{"formula": "hydroxylated monoclinic ZrO2(-111), with 4.5 bridging OH per nm²", "case": "surface Zr atom (bonded to 6 O, and to S of the adsorbate; 1.6 Å below the adsorbate-free surface's top heavy atom) beside intact adsorbed H2S, coverage 0.75 per nm²", "xc": "HSE06 ΔSCF on r2SCAN+rVV10 geometries", "remark": "its lab check passed, but had no case like this; its calibration, in a metal, may not carry over; at best metastable, as a reacted form is lower; less sure for a transition metal in a compound", "binding energy Eb of the zirconium 3d5/2 level with respect to the vacuum level of the surface without adsorbates (calibrated to one measured line) [eV]": 185.87}